First-principles data

With DFT-r2SCAN, we obtain for the Σ11 (332)[1-10] symmetric tilt grain boundary in diamond-cubic Si (remark: may depend on the cell's size) a smallest Si-Si interatomic spacing of 2.29 angstrom. Calculations on the (321) twin boundary in C11b WSi2 with DFT-r2SCAN yield a smallest distance between two Si atoms of 2.36 angstrom, a shortest Si-W contact of 2.40 angstrom and a smallest distance between two W atoms of 3.11 angstrom. With DFT-r2SCAN, we obtain for cobalt disilicide in #225 (fluorite, under uniaxial compressive stress in the [111] direction) (remark: past the first instability in r2SCAN) a minimum Si–Si distance at maximum stress among atoms that are neighbors in the unstrained crystal of 2.41 angstrom, a max. Si-Si interatomic distance at max. stress (zero-strain neighbor list) of 2.91 angstrom, a shortest interatomic distance d(Co–Si) at the highest stress for pairs that were neighbours before straining of 2.12 angstrom and a maximum Co–Si bond length at peak stress (bonds as defined in the unstrained crystal) of 2.34 angstrom. With rev-vdW-DF2, we obtain for C49 zirconium disilicide a d_min(Si-Si) of 2.419 angstrom and a nearest Si–Zr separation of 2.719 angstrom. With r2SCAN (VASP), we obtain for Si_C at the (4,1) SF on (0001) in silicon carbide in #186 (polytype 4H, Zhdanov numbers along the outward normal of the Si face, net charge 0) a closest Si–Si contact distance (site nearest the fault plane) of 2.143 angstrom, a distance of the Si atom from its nominal position when occupying the site nearest the fault plane of 0.01 angstrom, a d_min(Si–Si) far from the fault of 2.145 angstrom, an off-center displacement of Si far from the fault of 0.02 angstrom and a relaxation volume far from the fault of 15.8 Å³. With rev-vdW-DF2, we obtain for ditantalum silicide in #140 a d_min(Si-Si) of 2.538 angstrom, a nearest Si–Ta separation of 2.633 angstrom and a d_min(Ta-Ta) of 2.843 angstrom. With DFT-r2SCAN, we obtain for nickel monosilicide in #62 (structure type MnP, b < a < c, biaxial tension with ε_xx = ε_yy and σ_zz = 0, z ⊥ (010)) a minimum Si–Si distance at maximum stress among atoms that are neighbors in the unstrained crystal of 2.63 angstrom and a max. Si-Si interatomic distance at max. stress (zero-strain neighbor list) of 2.63 angstrom. With DFT-r2SCAN, we obtain for molybdenum disilicide in #139 (C11b, (110)[11̄1] shear at constant hydrostatic stress σ_h = 2 GPa (tensile), other σ_ij relaxed, stress and strain referenced to the state under σ_h alone) a minimum Si–Si distance at maximum stress among atoms that are neighbors in the unstrained crystal of 2.53 angstrom, a max. Si-Si interatomic distance at max. stress (zero-strain neighbor list) of 2.99 angstrom, a shortest interatomic distance d(Mo–Si) at the highest stress for pairs that were neighbours before straining of 2.54 angstrom and a maximum Mo–Si bond length at peak stress (bonds as defined in the unstrained crystal) of 2.94 angstrom. With rev-vdW-DF2, we obtain for C40 TaSi2 in P6422 a d_min(Si-Si) of 2.564 angstrom, a nearest Si–Ta separation of 2.613 angstrom and a d_min(Ta-Ta) of 3.252 angstrom.